Simulation summary

We ran HSE06 on Zn_W point defect in suspended monolayer 2H-WS$_{2}$ (remark: a lower bound, as the guest's own compounds aren't counted; not checked against measurements) and found that its neutral defect formation energy under W-rich conditions, with μ_Zn referenced to hcp Zn is 5.48 eV and its neutral defect formation energy under S-rich conditions, with μ_Zn referenced to hcp Zn is 2.74 eV.
We ran rev-vdW-DF2 on lead on the boron site in freestanding monolayer h-BN (remark: depends on the cell's size; not checked against measurements) and found that its formation energy when neutral (from fcc Pb and α-B) is 6.66 eV.
When O_Se in freestanding 1L WSe$_{2}$ (2H phase, biaxial strain ε = +4%) is calculated with rev-vdW-DF2 (remark: not checked against measurements), the E^f[D^0] with O$_{2}$ gas and solid Se as reservoirs is -1.25 eV.
We ran HSE06 on Pt on Te's site in free-standing monolayer 2H-MoTe2 (remark: a hybrid suits the metal reservoir poorly; not checked against measurements) and found that its formation energy when neutral (from fcc Pt and solid Te) is 2.20 eV.
When Ir_Mo point defect in suspended monolayer 2H-MoS$_{2}$ is calculated with HSE06 (remark: a hybrid suits the metal reservoir poorly; not checked against measurements), the neutral formation energy relative to fcc Ir and bcc Mo is 4.28 eV.
We ran r2SCAN+rVV10 on Mo on Se's site beside a vacancy of Se in the same plane in free-standing monolayer 2H-MoSe2 (remark: not checked against measurements) and found that its formation energy when neutral (from bcc Mo and solid Se) is 7.36 eV, its neutral-state formation energy at the Mo-rich chemical potential limit is 5.31 eV and its neutral-state formation energy at the Se-rich chemical potential limit is 9.40 eV.